Task: estimate the DFT (PBEsol) result for V substituting for Sn in Ag2HgSnSe4 in Pmn21 (1 in 4).
Answer: substitution energy -0.15 eV

Task: estimate the WC result for a (110)-oriented NbW₂Mo surface in F-43m (6.7 Å film).
Answer: DOS near EF (about ±0.2 eV) 1.039 states/eV per atom

Q: What does PET-OMAD-S (machine-learned potential) give for In₂AlPSbAs in Pm?
A: The atomic volume is 27.3 Å³ per atom.

Task: estimate the DFT (PBEsol) result for a rhodium atom occupying a silicon lattice site in orthorhombic BeSiN₂ in Pna2₁ (1 in 8).
Answer: computed max. energy gap near EF 2.504 eV and computed E_LUMO − E_HOMO 0.310 eV

Task: estimate the PET-MAD-S 1.6 (machine-learned potential) result for a neutral magnesium vacancy in CaMgAu₂ in P4/mmm (32-atom cell, from the pure elements).
Answer: E_f 1.61 eV

Q: What does DFT (PBEsol) give for a tin atom occupying an antimony lattice site in In₃P₂Sb in P2₁ (1 in 4)?
A: The lattice constant a is 4.178 Å, the cell length b is 7.100 Å, the unit cell dimension c is 11.55 Å, the doped-site bond distance d_avg, averaged over the 4 nearest neighbours is 2.759 Å and the atomic volume change ΔΩ/Ω0 is -0.472 %.

Q: What does vdW-DF-C09 give for Sb substituting for Si in orthorhombic SiSe2 in Ibam (1 in 16)?
A: The cell spin magnetic moment is 1 μ_B and the maximum spin magnetic moment on a single atom is 0.268 μ_B.

Q: What does DFT (r2SCAN) give for a (001) slab of Rh₄Pd (about 14 Å thick ({110} on the underlying cubic axes), with Ir for the outermost Rh)?
A: The DOS near EF (about ±0.2 eV) is 1.527 states/eV per atom.

Q: What does LAK give for the (001) surface of MgS2 in Pa-3 (6.1 Å film)?
A: The VBM depth below vacuum is 6.03 eV.

Task: estimate the hybrid DFT (HSE06) result for a neutral oxygen vacancy (6-fold site) in a sheet of H₂Cd₂O₃ (28-atom cell).
Answer: VBM depth below vacuum 2.28 eV

Task: estimate the DFT (PBEsol) result for a neutral N vacancy in Mn2RuZnN in P4/mmm (40-atom cell, from the pure elements).
Answer: E_f 1.27 eV

Task: estimate the hybrid DFT (HSE06) result for the (11-20) surface of Mg2Sc2Pt3 in R-3m (9.1 Å film) (remark: doubtful: it includes the strain energy of another functional's geometry).
Answer: surface energy σ 1.31 J/m²

Task: estimate the DFT (r2SCAN) result for a bromine atom occupying an iron lattice site in LiLa₂FeO₆ in R-3 (1 in 4) (remark: not the ground state).
Answer: cell spin magnetic moment 9 μ_B and maximum spin magnetic moment on a single atom 2.460 μ_B

Task: estimate the DFT (r2SCAN) result for NbMnRuIr in F-43m.
Answer: DOS near EF (about ±0.4 eV) 0.259 states/eV per atom, spin polarisation near the Fermi level 28.02 % and maximum spin magnetic moment on a single atom 4.052 μ_B

Task: estimate the r2SCAN+rVV10 result for SrSbO₂Cl in P2₁/m.
Answer: mh* (harmonic average over directions) 1.331 m₀

Q: What does DFT (PBEsol) give for ScBi₃S₆ in P2₁/m?
A: The lattice constant a is 11.18 Å, the cell length b is 3.840 Å, the unit cell dimension c is 11.33 Å, the ρ is 6.083 g/cm3, the mean nearest-neighbour distance is 2.650 Å and the conventional-cell β is 104.1 °.